Task: estimate the LDA result for cubic strontium titanium trioxide (biaxial ε$_{∥}$ = +2%, (110) plane).
Answer: average ε$_{∞}$ 6.429 and static refractive index n(0) averaged over directions 2.535
In the lab, unstrained SrTiO3 (Pm-3m) shows a refractive index of 2.49. In the lab, unstrained SrTiO3 (perovskite, Pm-3m) shows an electronic permittivity of 5.2.

Task: estimate the GLLB-SC result for orthorhombic Si$_{3}$GeO$_{8}$ [Pmmm] (+1% strain applied along the [100] axis).
Answer: m$_{e}$* 0.48 m0